Calculated properties

compound & symmetry & case & functional & remark & result \\
\hline
BaSrPb4Te6 & C2/m & -2.4% uniaxial strain along [010] & r2SCAN & - & longest Pb–X distance (X = first-shell neighbor) 3.355 Å; average strain perpendicular to the loading direction 0.782 % \\
monoclinic PbSn2ZnS4 & No. 8 & +1.5% equibiaxial strain in (100) & r2SCAN & - & longest Pb–X distance (X = first-shell neighbor) 3.370 Å; lattice strain Δd/d_0 of the (100) planes -1.625 % \\
monoclinic ordered Pb2CdS1.5Se1.5 & No. 12 & uniaxial strain ∥ [010]: +1.5% & HSE06 & - & longest Pb–X distance (X = first-shell neighbor) 3.137 Å; average strain perpendicular to the loading direction -0.442 % \\
orthorhombic lead(II) oxide (PbO) & No. 62 & - & r²SCAN+rVV10 & doubtful & longest Pb–X distance (X = first-shell neighbor) 2.354 Å \\
monoclinic Pb7Sn3 & No. 12 & +2% equibiaxial strain in (001) & PBEsol & - & longest Pb–X distance (X = first-shell neighbor) 3.556 Å; lattice strain Δd/d_0 of the (001) planes -1.944 % \\
orthorhombic cesium lead bromide & - & - & r2SCAN & - & longest Pb–X distance (X = first-shell neighbor) 3.241 Å \\